Computed values

ThCr2Si2-type As$_{2}$BaNi$_{2}$ was studied in DFT (LDA), where its N(E$_{F}$) equals 0.744 states/eV per atom.